Computed values

DD-RSH-CAM predicts that Ni on Cd's site in zinc-blende CdS (space group F-43m) has a nearest-neighbour Ni–S distance, charge state 0 of 2.40 angstrom and a Ni off-site displacement, q = 0 of 0.06 angstrom. hybrid DFT (HSE06) predicts that interstitial Ni in 3R-MoS2 (space group R3m) has a nearest-neighbour Ni–S distance, charge state +1 of 2.12 angstrom.